Crystal	Space group	Case	Theory	Result
vacancy-ordered double perovskite Rb₂TeCl₆	-	-	r2SCAN meta-GGA	principal EFG component Vzz at Cl 15.67 10²¹ V/m²; EFG asymmetry parameter η at Cl 0.00; chlorine-35 nuclear quadrupole resonance (NQR) frequency 15.48 MHz; CQ(³⁵Cl) 30.96 MHz
Cl3 I2 Nb1	Pmmn, #59	-	r2SCAN meta-GGA	principal EFG component Vzz at Cl 10.41 10²¹ V/m²; EFG asymmetry parameter η at Cl 0.65; chlorine-35 nuclear quadrupole resonance (NQR) frequency 11.00 MHz; CQ(³⁵Cl) 20.57 MHz
Al1 Cl1 O1	Pmmn, #59	-	r2SCAN meta-GGA	principal EFG component Vzz at Cl -9.66 10²¹ V/m²; EFG asymmetry parameter η at Cl 0.18; chlorine-35 nuclear quadrupole resonance (NQR) frequency 9.59 MHz; CQ(³⁵Cl) 19.08 MHz
GaBr3Cl6	R-3	element: Cl	r2SCAN+rVV10	principal EFG component Vzz at Cl 20.66 10²¹ V/m²; EFG asymmetry parameter η at Cl 0.85; CQ(³⁵Cl) 40.82 MHz; chlorine-35 nuclear quadrupole resonance (NQR) frequency 22.75 MHz